{"compound": "TiPd3Cu2", "space_group": "P-3m1", "method": "r²SCAN", "mass per unit volume [g/cm3]": 9.87, "formation energy with respect to competing phases [meV per atom]": 52, "E_coh per atom [eV atom⁻¹]": 4.52, "N(EF) [per eV per atom]": 0.19}
{"compound": "orthorhombic Ga₈Ge", "space_group": "Fmmm, #69", "method": "r²SCAN", "mass per unit volume [g/cm3]": 6.41, "formation energy with respect to competing phases [meV per atom]": 136, "E_coh per atom [eV atom⁻¹]": 2.82, "N(EF) [per eV per atom]": 0.39}
{"compound": "orthorhombic TaNi₂Te₂", "space_group": "Pnma, #62", "method": "r2SCAN+rVV10", "mass per unit volume [g/cm3]": 9.30, "formation energy with respect to competing phases [meV per atom]": 3, "E_coh per atom [eV atom⁻¹]": 5.02, "N(EF) [per eV per atom]": 0.46}
{"compound": "monoclinic Ni₂V₈O₁₅", "space_group": "C2/c, #15", "method": "r²SCAN", "mass per unit volume [g/cm3]": 5.19, "formation energy with respect to competing phases [meV per atom]": 24, "E_coh per atom [eV atom⁻¹]": 6.00, "N(EF) [per eV per atom]": 0.35}
{"compound": "cubic AlF", "space_group": "F-43m, #216", "method": "r²SCAN", "mass per unit volume [g/cm3]": 1.85, "formation energy with respect to competing phases [meV per atom]": 1631, "E_coh per atom [eV atom⁻¹]": 3.18}
{"compound": "rhombohedral Ba₂Sr₂ZnTiSb₂O₁₂", "space_group": "R-3, #148", "method": "r2SCAN+rVV10", "mass per unit volume [g/cm3]": 6.44, "formation energy with respect to competing phases [meV per atom]": 3, "E_coh per atom [eV atom⁻¹]": 5.42}
{"compound": "orthorhombic CdInO(BO₃)", "space_group": "Pnma, #62", "method": "r²SCAN", "mass per unit volume [g/cm3]": 6.04, "formation energy with respect to competing phases [meV per atom]": 2, "E_coh per atom [eV atom⁻¹]": 5.00}
{"compound": "tetragonal Ba₂GeN₂", "space_group": "P4₂/mbc, #135", "method": "r²SCAN", "mass per unit volume [g/cm3]": 5.62, "formation energy with respect to competing phases [meV per atom]": 33, "E_coh per atom [eV atom⁻¹]": 4.21}
{"compound": "tetragonal InAl₃N₄", "space_group": "I-42m, #121", "method": "r²SCAN", "mass per unit volume [g/cm3]": 4.54, "formation energy with respect to competing phases [meV per atom]": 54, "E_coh per atom [eV atom⁻¹]": 5.24}
{"compound": "trigonal CaMg₃Pt₂Ga₂", "space_group": "P3m1, #156", "method": "r²SCAN", "mass per unit volume [g/cm3]": 6.81, "E_coh per atom [eV atom⁻¹]": 3.74, "N(EF) [per eV per atom]": 0.326}
{"compound": "tetragonal W₂CoSn", "space_group": "I4/mmm, #139", "method": "r²SCAN", "mass per unit volume [g/cm3]": 13.37, "formation energy with respect to competing phases [meV per atom]": 174, "E_coh per atom [eV atom⁻¹]": 5.81, "N(EF) [per eV per atom]": 0.45}
{"compound": "KBaMn3As3", "space_group": "P4/nmm", "method": "r2SCAN+rVV10", "mass per unit volume [g/cm3]": 5.03, "formation energy with respect to competing phases [meV per atom]": 6, "E_coh per atom [eV atom⁻¹]": 3.71}
{"compound": "trigonal CsLi₂Bi", "space_group": "P-3m1, #164", "method": "r2SCAN+rVV10", "mass per unit volume [g/cm3]": 4.63, "formation energy with respect to competing phases [meV per atom]": 71, "E_coh per atom [eV atom⁻¹]": 2.19}
{"compound": "CsCl-type MgRh", "space_group": "Pm-3m, #221", "method": "r2SCAN+rVV10", "mass per unit volume [g/cm3]": 7.23, "formation energy with respect to competing phases [meV per atom]": -58, "E_coh per atom [eV atom⁻¹]": 4.26, "N(EF) [per eV per atom]": 0.44}
{"compound": "tetragonal MnAlSi", "space_group": "I4mm, #107", "method": "r²SCAN", "mass per unit volume [g/cm3]": 5.13, "formation energy with respect to competing phases [meV per atom]": 30, "E_coh per atom [eV atom⁻¹]": 4.12}
{"compound": "tetragonal LiCa₃MnMo₃O₁₆", "space_group": "P-4, #81", "method": "r2SCAN+rVV10", "mass per unit volume [g/cm3]": 4.03, "E_coh per atom [eV atom⁻¹]": 5.58}